Simulation summary

crystal, space group, case, functional, remark, result, expt.
ordered In₀.₂₅Ga₀.₂₅Al₀.₅N, #82, (001) plane strained biaxially by +1.5%, vdW-DF-cx, -, theoretical E_g^dir 2.129 eV, -
Ba₂Bi₂O₂Te₃, #12, -, DFT (PBEsol), -, lowest zone-center optical phonon frequency (negative if imaginary) 48.14 1/cm, -
TaIrAu, #44, -, r2SCAN meta-GGA, -, lowest zone-center optical phonon frequency (negative if imaginary) 93.67 1/cm, -
Co₂HfSi₂, #139, -, DFT-LDA, -, E_form -0.88 eV atom⁻¹, -
Lu₃ScB₈, #191, -, PET-OMat-S (machine-learned potential), -, E_form -0.71 eV atom⁻¹, -
MgLuAu₂Zn₂, #164, -, vdW-DF-C09, -, volume per atom 17.6 Å³ per atom, -
zinc silicon arsenide, #160, (112̄0) plane strained biaxially by -1%, r2SCAN meta-GGA, without LO-TO splitting, ω_max(Γ) 446 1/cm, -
CoBi2O6, P-31m, +0.8% uniaxial strain along [0001], r2SCAN meta-GGA, -, maximum local spin moment 2.708 μ_B; ΔE vs. the undeformed cell 0.259 meV/atom, -
NbPt₂, #63, -, HSE06 hybrid DFT, -, lowest zone-center optical phonon frequency (negative if imaginary) 36.92 1/cm, -
Ti₅Ta, #2, -, OFR2, -, DOS within ~0.2 eV of E_F 1.494 states/eV per atom, -
ordered CuAlSe₀.₅S₀.₅Te, #5, +3% axial strain in the [010] direction, DFT (PBEsol), -, theoretical band gap E_g 0.67 eV, -
CaAl2O4, P21/m, -0.8% biaxial strain in the (001) plane, DSH, -, theoretical E_g^dir 8.758 eV, -
Mg2AuN, R-3m, -, DFT (PBEsol), -, Debye temperature from elastic wave velocities 303.9 K, -
Mo₂Cr₃Fe, #166, -1.5% axial strain in the [112̄0] direction, PET-OMat-S (machine-learned potential), -, lowest zone-center optical phonon frequency (negative if imaginary) 129.2 1/cm, -
MnPt2, Immm, on the lattice of VPt2, HSE06 hybrid DFT, -, total magnetic moment per atom 1.47 μB per atom, -
Ti₂Sn₂O₇, #12, -, DFT (PBEsol), -, volume per atom 14.4 Å³ per atom, -
Mg2ZnS2Se, Cmc21, -, PET-OMAD-S+D3(BJ) (machine-learned potential), -, E_form -1.18 eV atom⁻¹, -
K₂Cd₂OSe₂, #12, (010) plane strained biaxially by +3%, HSE06 hybrid DFT, -, theoretical E_g^dir 2.068 eV; ΔE vs. the undeformed cell 7.638 meV/atom; mean in-plane stress (negative in compression) 1.520 GPa, -
Sr₂AuNi₂, #71, -, AM05, -, E_form -0.18 eV atom⁻¹, -
Na₂LiRhH₆, #225, -, DFT (PBEsol), -, average electron effective mass 0.68 mₑ, -
NaZnCl₃, #148, -, HISS, -, elastic constant C33 47.26 GPa; elastic constant C44 10.99 GPa; ν_VRH 0.346; longitudinal sound speed in the polycrystalline material 4.091 km s⁻¹; polycrystalline transverse sound velocity 1.986 km s⁻¹; Debye temperature from elastic wave velocities 236.5 K, -
CoNi₃, #166, (0001) plane strained biaxially by +2.4%, r2SCAN meta-GGA, -, total magnetic moment per atom 1.01 μB per atom, "unstrained Co0.25Ni0.75 (alloy, fcc, Fm-3m): saturation moment per atom 0.876 μB (298 K)"
La3PS2, C2/m, -, DFT (PBEsol), -, volume per atom 25.2 Å³ per atom, -
Sc2PN, R-3m, -, DFT (PBEsol), -, electron-phonon resistivity at 300 K 23.4 μΩ·cm, -